Q: What does r2SCAN give for an O atom (bonded to 3 In; 2.37 Å from the defect) at an O vacancy (charge +2; the missing O was bonded to 1 In, 1 Ga and 1 Zn; nearest metals In at 2.1 Å, Ga at 2.1 Å, Zn at 2.4 Å, In at 3.2 Å and Ga at 3.3 Å) in amorphous In-Ga-Zn oxide (In:Ga:Zn = 3:1:1) (remark: not checked against measurements; a learned potential made the glass; without the cell's charged background, about 0.2 eV higher per unit of positive charge; with the core hole its sign may differ)?
A: The ΔE$_{B}$(O 1s, initial state) with respect to the pristine-film O average is 0.23 eV and the ΔE$_{B}$(O 1s, initial state) with respect to the same site in the defect-free cell is 0.38 eV.

Task: estimate the r2SCAN result for the P6₃mc phase of ZnO with 1.39% of its oxygen atoms replaced by sulfur (5.9×10²⁰ cm⁻³) (periodic array of neutral dopants, at the undoped r2SCAN lattice, no spin-orbit coupling) (remark: the same calculation in HSE06 missed its lab check).
Answer: computed doping-induced change in the separation of the host-like conduction and valence band edges 0.022 eV

Q: What does HSE06-D3(BJ)//r2SCAN+rVV10 with a CCSD(T) cluster correction give for the etch step (*N)2(*NH)SiH + HF(g) + H2O(g) → (*N)2SiHF···*NH2 + H2O(g) (HF adding across the Si-N back bond (to *NH), with H2O as the proton's relay) on β-Si$_{3}$N$_{4}$(0001) with NH$_{2}$ and NH coverages of 6.0 and 6.0 nm⁻² (1.50 nm² cell) (remark: not checked against measurements)?
A: The pre-reaction coadsorption energy of the two molecules (negative values indicate binding) is -1.30 eV.

Q: What does HSE06 ΔSCF on r2SCAN geometries give for the point defect V$_{\mathrm{P}}$ in cubic gallium(III) phosphide (charge -3, atom: P with 4 Ga at 2.32 to 2.42 Å, 3.9 Å from the defect) (remark: such values missed their lab check, which had only other elements; metastable, as the same atoms form a lower defect; one k-point can split like atoms by about 0.3 eV)?
A: The P 2p core-level binding energy shift from the defect-free crystal is -1.12 eV.

Task: estimate the ωB97X-D3(BJ) result for the exit-channel complex of the protolysis Ta(CH$_{3}$O)$_{3}$(OH)$_{2}$(g) + H$_{2}$O(g) → Ta(CH$_{3}$O)$_{2}$(OH)$_{3}$(g) + CH$_{3}$OH(g) (singlet).
Answer: distance between the Ta and O atoms whose bond is broken in the reaction 2.35 angstrom, Mayer bond order for the tantalum–oxygen bond that undergoes cleavage in the reaction 0.31, distance between the H and O atoms whose bond is broken in the reaction 2.08 angstrom, Mayer bond order for the hydrogen–oxygen bond that undergoes cleavage in the reaction 0.03, Ta-O internuclear distance for the bond formed in going from reactants to products 2.01 angstrom and MBO of the Ta–O bond that forms in the reaction 0.97

Q: What does DD-PBE0 give for oxygen interstitial (O_i) in amorphous Ga-Zn oxide with Ga:Zn = 2:1 (remark: a learned potential made the glass; not checked against measurements, and a related check on crystals missed)?
A: The standard deviation among sites of the thermodynamic charge transition level (0/-2) is 0.20 eV and the site-to-site spread (1σ) in the (0/-2) defect level position above E$_{v}$ is 0.31 eV.

Q: What does r2SCAN give for an O atom (bonded to 3 Ga and 1 Zn; to 2 Ga and 2 Zn without the defect; 2.28 Å from the defect) at an O vacancy (charge +2; the missing O was bonded to 2 Ga and 1 Zn; nearest metals Ga at 2.0 Å, Ga at 2.1 Å, Zn at 2.1 Å, Ga at 2.2 Å and Ga at 3.2 Å) in a-GaZnO (Ga:Zn = 1:1) (remark: not checked against measurements; a learned potential made the glass; includes a lasting rearrangement of the glass; without the cell's charged background, about 0.2 eV higher per unit of positive charge; with the core hole its sign may differ)?
A: The ΔE$_{B}$(O 1s, initial state) with respect to the pristine-film O average is 0.77 eV and the ΔE$_{B}$(O 1s, initial state) with respect to the same site in the defect-free cell is 0.40 eV.

Task: estimate the PBEsol on rescaled r2SCAN geometries result for the V_N–Cl complex in niobium mononitride (space group P$\bar{6}$m2) (Cl next to 6 Nb and 8 N, including the vacancy's formation, Cl taken from HCl with release of H2, removed N referred to the pure element) (remark: not checked against measurements).
Answer: solution energy without ZPE correction 5.24 eV and energy of solution corrected for zero-point vibrations using r2SCAN frequencies 5.27 eV

Q: What does HSE06 on r2SCAN geometries give for an In atom (bonded to 5 O; 3.59 Å from the defect) at an O vacancy (charge +2; the missing O was bonded to 4 In; nearest metals In at 2.1 Å, In at 2.4 Å, In at 2.4 Å, In at 2.7 Å and In at 3.6 Å) in amorphous phase of In-Ga-Zn-O with 10:1:1 cation stoichiometry (remark: such values missed their lab check, which had only other elements; a learned potential made the glass; the sign means little, as η is near 1)?
A: The C_Q(¹¹⁵In) is -128 MHz.

Q: What does r2SCAN give for interstitial H in the GeO$_{2}$/Ge(111) interface region (1.5 Å into the amorphous GeO2 from interface 1, bonded to 1 O at charge +1, bonded to 1 O at charge -1) (remark: one site in one model; one charge is only metastable; the H stays a proton, with its electrons on the stack's own atoms; the same calculation in HSE06 missed its lab check)?
A: The E$_{t}$ − E$_{v}$ (+1/0), Ge is 0.37 eV and the E$_{t}$ − E$_{v}$ (0/-1), Ge is 0.40 eV.

Q: What does PBEsol give for ZB Al$_{0.67}$Sc$_{0.33}$N:Si,C (2.08% of cations replaced by Si, 2.08% of anions by C) (stress-free, one quasi-random Al31Sc16SiCN47 cell) (remark: not checked against measurements)?
A: The unit-cell edge length a is 4.532 angstrom.

Q: What does r2SCAN give for a nearest-neighbor Si$_{\mathrm{Ga}}$–Ca$_{\mathrm{Ga}}$ pair in wurtzite gallium(III) nitride (charge 0, C1 symmetry, atom: the defect's Si, with 4 N as neighbours)?
A: The highest local vibrational mode (LVM) frequency with only this atom allowed to move is 591 cm-1, the middle principal Einstein frequency of the atom with the rest of the lattice held fixed is 536 cm-1 and the lowest principal Einstein frequency of the atom with the rest of the lattice held fixed is 516 cm-1.

Q: What does HISS give for the point defect F$_{\mathrm{O}}$ in disilicon dinitride oxide (space group Cmc2$_{1}$) (net spin 0 μB at charge +1 and 1 μB at charge 0) (remark: one charge is never the lowest (negative U); from an extrapolated curve; such values missed their lab check)?
A: The lattice relaxation energy in charge state 0, starting from the relaxed structure of charge state +1 is 3.25 eV.

Q: What does r2SCAN molecular dynamics give for a recoiling Mo atom in MoS2 (2H polytype, bonded to 6 S, 150-atom cell at 0 K, at r2SCAN+rVV10's lattice, kicked along [-0.32 1 -0.68 -0.47], 16° from pointing at a bonded neighbour, on a line that passes 0.7 Å from the S atom 2.3 Å ahead, one trajectory after a recoil of 22.6 eV)?
A: The displacement of the primary knock-on atom from its lattice site at 6.38 fs is 0.42 angstrom, the displacement of the primary knock-on atom from its lattice site at 10 fs is 0.64 angstrom, the displacement of the primary knock-on atom from its lattice site at 14.11 fs is 0.86 angstrom, the displacement of the primary knock-on atom from its lattice site at 20.18 fs is 1.10 angstrom, the displacement of the primary knock-on atom from its lattice site at 30.93 fs is 1.44 angstrom and the displacement of the primary knock-on atom from its lattice site at 45.97 fs is 1.90 angstrom.

Q: What does HSE06 on r2SCAN geometries give for an O atom (neighbours Zn at 1.95 Å (which has 4 O), Zn at 1.97 Å (4 O), In at 2.09 Å (6 O), In at 2.47 Å (5 O); 2.95 Å from the defect) at an O vacancy holding one H (charge +1; as H on metal; the missing O was bonded to 1 In and 2 Zn; nearest metals Zn at 1.7 Å, Zn at 1.9 Å, In at 2.2 Å, Zn at 3.3 Å and Zn at 3.5 Å) in a-InZnO (In:Zn = 1:1) (remark: such values missed their lab check; a learned potential made the glass; the sign means little, as η is near 1)?
A: The nuclear quadrupole coupling constant C_Q of ¹⁷O is 2.32 MHz and the η$_{Q}$ is 0.92.

Q: What does r2SCAN give for a Zn atom (bonded to 4 O; 2.60 Å from the defect) at interstitial H (charge -1; as a hydroxyl; nearest metals Ga at 2.3 Å, Zn at 2.4 Å, Zn at 2.6 Å, Zn at 2.7 Å and Zn at 3.0 Å) in amorphous Ga-Zn oxide (Ga:Zn = 1:2) (remark: not checked against measurements; a learned potential made the glass; metals trap two of the electrons, and in HSE06 such forms are almost never as stable as charge +1; includes a lasting rearrangement of the glass; without the cell's charged background, about 0.2 eV higher per unit of positive charge; with the core hole its sign may differ)?
A: The ΔE$_{B}$(Zn 1s, initial state) with respect to the pristine-film Zn average is 0.17 eV and the ΔE$_{B}$(Zn 1s, initial state) with respect to the same site in the defect-free cell is 0.29 eV.

Task: estimate the rev-vdW-DF2 result for an ordered monolayer of the alkyne C8H6 (R-C≡CH → RCC* + ½ H2, R = phenyl) on (111) face of bare aluminum (4.84 molecules per nm², 2 per cell) (remark: not checked against measurements).
Answer: substrate workfunction (WF) before SAM deposition 4.24 eV

Q: What does r2SCAN give for an O atom (of a hydroxyl; neighbours Zn at 1.96 Å (which has 4 O), Zn at 2.00 Å (5 O), In at 2.29 Å (6 O); H at 1.020 Å; 1.02 Å from the defect) at interstitial H (charge +1; as a hydroxyl; nearest metals Zn at 2.4 Å, Zn at 2.4 Å, Zn at 2.5 Å, In at 2.7 Å and Zn at 2.8 Å) in amorphous phase of In-Ga-Zn-O with 1:1:2 cation stoichiometry (remark: not checked against measurements; a learned potential made the glass; includes a lasting rearrangement of the glass; without the cell's charged background, about 0.2 eV higher per unit of positive charge; with the core hole its sign may differ)?
A: The ΔE$_{B}$(O 1s, initial state) with respect to the pristine-film O average is 0.31 eV and the ΔE$_{B}$(O 1s, initial state) with respect to the same site in the defect-free cell is 0.22 eV.

Task: estimate the r2SCAN+rVV10 result for (Mg, Zr) co-doped layered hexagonal AlN with 16.7% Mg and 16.7% Zr on the cation sites, layers held flat (clamped to the wurtzite phase's (0001) plane at +3% biaxial strain, one quasi-random Al32Mg8Zr8N48 cell) (remark: not checked against measurements).
Answer: total energy difference with respect to the wurtzite-phase film 90.0 meV per formula unit

Task: estimate the optB88-vdW//rev-vdW-DF2 result for Si$_{3}$H$_{8}$(ads) → SiH$_{3}$SiH$_{2}$SiH$_{2}$(ads) + H(ads) on Mo$_{3}$Si(110) (Si termination, Cl precoverage 8.9 nm⁻²) (1.35 nm² cell) (remark: the same calculation in rev-vdW-DF2 missed its lab check on clean surfaces' barriers; the barrier may be too high, as the path starts above the reactants' lowest state; the saddle has no imaginary mode on a rigid slab; the layer rearranges into a higher form than its reference, and a lower one may exist; the barrier may be too low, as DFT didn't follow the whole path).
Answer: transition-state energy relative to the adsorbed reactant 1.73 eV and E$_{TS}$ relative to the gas-phase reactant 1.24 eV

Task: estimate the HSE06 result for a two-Si-backed N dangling-bond trap near Si$_{3}$N$_{4}$ on polar-face Al$_{0.25}$Ga$_{0.75}$N (2.4 Å into the amorphous Si3N4 from interface 2, the N face, (000-1), of Al0.25Ga0.75N against Si3N4, total charge 0, reaction: N-H + H′2 → N-H′ + HH′) (remark: one path at one site in one model; an end point may not be fully relaxed; more than one step, with one saddle converged; not checked against measurements).
Answer: barrier for the forward reaction 1.13 eV

Task: estimate the rev-vdW-DF2 result for Bi_3 supported on CH$_{3}$-passivated Si(111), every top-layer Si atom capped by a single CH$_{3}$ (unreacted with the surface) (remark: the same calculation in r2SCAN+rVV10 missed its lab check).
Answer: E$_{upright}$/heaped − E$_{flat}$ 0.08 eV

Task: estimate the RPBE//rev-vdW-DF2 result for the reaction Ru(dmbd)(CO)3* → Ru(CH3C(CH2)C(CH2)CH2)(CO)3* + H* on Ru(10-15) precovered with 11.8 H per nm² (1.69 nm² cell, dmbd: 2,3-dimethylbutadiene) (remark: an adsorbed state may be short-lived; it may split as it lands; the reactant is unbound in this method, so this means little).
Answer: transition-state energy relative to the adsorbed reactant 1.86 eV

Task: estimate the r2SCAN+rVV10 result for polar orthorhombic HfO$_{2}$ (space group 29) with cation-site Gd at 6.25% and compensating O vacancies on 1.56% of the O sublattice ((111) film at +3% biaxial strain, one quasi-random Hf30Gd2O63 cell, uniform polarization reversal through the tetragonal structure) (remark: the tetragonal structure is no minimum here, so the path may pass by others).
Answer: mean anion–cation relative displacement 0.447 angstrom and average effective charge carried by an anion during switching -1.92 e

Q: What does RPBE on r2SCAN geometries give for the point defect Li$_{\mathrm{Al}}$ in titanium aluminum carbide (Ti$_{2}$AlC) (space group P6$_{3}$/mmc) (remark: not checked against measurements; a structure wasn't relaxed in its final electronic state)?
A: The heat of solution of lithium (references: bulk Li and bulk Al) is 1.68 eV.

Task: estimate the r2SCAN result for As on Si's site next to Cl on C's site in 4H-SiC (space group P63mc) (in its lowest form at each charge) (remark: not checked against measurements).
Answer: relaxation volume in charge state +1 with the Fermi level at the valence band maximum 16.3 Å3, relaxation volume (charge state +1, electron reservoir at the CBM) 16.6 Å3, strain derivative of the defect formation energy, dE_f/dε, for biaxial tension in the (001) plane, q = +1, E$_{F}$ at the VBM -430 meV/%, strain derivative of the defect formation energy for uniaxial stress along [100] (tensile strain positive), charge state +1, E$_{F}$ at the VBM, minimum over defect orientations -180 meV/% and maximum strain derivative of the defect formation energy over orientations, uniaxial tension along [100], charge state +1, Fermi level at the VBM -156 meV/%

Task: estimate the DD-PBE0 on HSE06 geometries result for the point defect Hg$_{\mathrm{Si}}$ in zinc-blende SiGe (space group F$\bar{4}$3m) (an ordered alloy, charge -1, spin 1/2, about Cs symmetry, nucleus: Ge with 3 Si at 2.37 to 2.38 Å and 1 Hg at 2.63 Å, with the most spin) (remark: sensitive to the k-mesh; the isotropic part lacks core polarization).
Answer: ⁷³Ge isotropic HF parameter a -34.6 MHz and ⁷³Ge anisotropic hf coupling A$_{aniso}$ (A∥ = A$_{iso}$ + 2A_aniso) -13.7 MHz

Q: What does r2SCAN give for a Ga atom (with a share of the trapped electrons; neighbours O at 1.81, 1.84 and 1.87 Å; nearest metal In at 2.65 Å; 2.96 Å from the defect) at interstitial H (charge -1; as a hydroxyl; nearest metals Zn at 2.5 Å, Zn at 2.7 Å, Zn at 2.8 Å, Zn at 2.8 Å and Ga at 3.0 Å) in amorphous In-Ga-Zn oxide (In:Ga:Zn = 1:1:4) (remark: not checked against measurements; a learned potential made the glass; metals trap two of the electrons, and in HSE06 such forms are almost never as stable as charge +1; without the cell's charged background, about 0.2 eV higher per unit of positive charge; with the core hole its sign may differ)?
A: The ΔE$_{B}$(Ga 1s, initial state) with respect to the pristine-film Ga average is 0.51 eV and the ΔE$_{B}$(Ga 1s, initial state) with respect to the same site in the defect-free cell is 0.53 eV.

Task: estimate the ωB97X-D3(BJ) result for the saddle point for the gas-phase AlCl3 + PH3 → Al(PH2)Cl2 + HCl protonolysis reaction (singlet PES).
Answer: length of the breaking Al–Cl bond 2.39 angstrom, Mayer bond order for the Al-Cl bond being cleaved 0.57, length of the breaking H–P bond 1.88 angstrom, Mayer bond order for the H-P bond being cleaved 0.33, Al-P distance (forming bond) 2.34 angstrom and Al–P Mayer bond order (forming bond) 0.89

Task: estimate the r2SCAN+rVV10 result for a shorted capacitor of wurtzite Ga0.67Sc0.33N (0001) between C-ended TaC(111) electrodes (8 cation planes thick, ordered alloy with zigzag chains of the rarer cation, rock-salt TaC strained to fit the film, abrupt single-domain model, planes counted from the interface that the polarization points away from) (remark: not checked against measurements).
Answer: PDOS of cation plane 7 at the Fermi level 0.0021 per eV per cation and PDOS of cation plane 8 at the Fermi level 0.017 per eV per cation

Q: What does rev-vdW-DF2 give for the band of the Si-O stretch of OH bonded to Si (mixed with the bend of OH bonded to Si; motion of the slab's own bonds; the lower in wavenumber of 2 such; one mode per cell) at the reacting site after the step O-H* + SiCl4 → O-SiCl3* + HCl on amorphous SiO2 with 4.1 OH per nm² (1.5 nm² cell) (remark: one small patch, and a learned potential made the glass; the product may have lower forms)?
A: The mean length of the bonds involved in the stretch is 1.644 angstrom.

Task: estimate the r2SCAN on HSE06 geometries result for the point defect Ru$_{\mathrm{Al}}$ in alpha-aluminum oxide (charge +2, spin 3/2, about C3 symmetry, nucleus: Al with 6 O at 1.80 to 2.06 Å, 2.88 Å from the atom with the most spin, mean of 3 alike) (remark: the isotropic part lacks core polarization).
Answer: a$_{iso}$(²⁷Al) 4.73 MHz and ²⁷Al dipolar hyperfine coupling b (A$_{∥}$ = a$_{iso}$ + 2b) 0.97 MHz